Calculated properties

- alpha-aluminum(III) oxide, nearest-neighbor Cu$_{\mathrm{i}}$–Mg$_{\mathrm{Al}}$ pair, charge -1, spin 1/2, about C3 symmetry, nucleus: O with 4 Al at 1.85 to 1.98 Å, 3.39 Å from the atom with the most spin, mean of 3 alike: HSE06 (remark: this charge is never the stable one) ¹⁷O isotropic hyperfine coupling constant -6.29 MHz, ¹⁷O anisotropic hfi parameter (A∥ − a)/2 -0.46 MHz, ¹⁷O nuclear quadrupole coupling e²Qq/h 2.61 MHz, quadrupole asymmetry parameter 0.40, Voronoi spin population of the atom 0.004 electrons, s-projected spin magnetization within the atom's PAW sphere 0.001 electrons
- magnesium monoxide (MgO), Re$_{\mathrm{Mg}}$ center, charge +3, spin 1, about D4h symmetry, nucleus: O with 1 Re at 2.02 Å and 5 Mg at 2.16 to 2.26 Å, 2.02 Å from the atom with the most spin, mean of 2 alike: r2SCAN on HSE06 geometries (remark: in a test radical the isotropic part was over 25% off the all-electron value) ¹⁷O isotropic hyperfine coupling constant -8.94 MHz, ¹⁷O anisotropic hfi parameter (A∥ − a)/2 4.79 MHz
- monoclinic gallium sesquioxide, nearest-neighbor C$_{\mathrm{O}}$–C$_{\mathrm{O}}$ pair, charge +1, spin 1/2, on the O site with 3 Ga at a mean 1.91 Å and the O site with 3 Ga at a mean 1.91 Å, about Ci symmetry, nucleus: O with 3 Ga at 1.83 to 1.95 Å, 2.72 Å from the atom with the most spin, mean of 2 alike: r2SCAN on HSE06 geometries (remark: in a test radical the isotropic part was over 25% off the all-electron value) ¹⁷O isotropic hyperfine coupling constant -8.04 MHz, ¹⁷O anisotropic hfi parameter (A∥ − a)/2 -3.32 MHz
- monoclinic zirconium(IV) oxide [P2$_{1}$/c], nearest-neighbor F$_{\mathrm{i}}$–F$_{\mathrm{O}}$ pair, charge -1, spin 1/2, on the O site with 3 Zr at a mean 2.09 Å, about C1 symmetry, nucleus: O with 4 Zr at 2.13 to 2.30 Å, 2.3 Å from the atom with the most spin: PBEsol on HSE06 geometries ¹⁷O isotropic hyperfine coupling constant -0.91 MHz, ¹⁷O anisotropic hfi parameter (A∥ − a)/2 -3.10 MHz, ¹⁷O nuclear quadrupole coupling e²Qq/h -0.85 MHz, Voronoi spin population of the atom 0.033 electrons